Q: What does r²SCAN give for the (0001) surface of Au3Sn3Bi (space group R-3, no. 148) (d_slab = 12.1 Å)?
A: The E_vac − E_F is 4.62 eV.

Q: What does HSE06 give for the (1 1 0) surface of Ir5CuAl4 (space group P4/mmm, no. 123) (d_slab = 4.2 Å)?
A: The E_vac − E_F is 4.95 eV.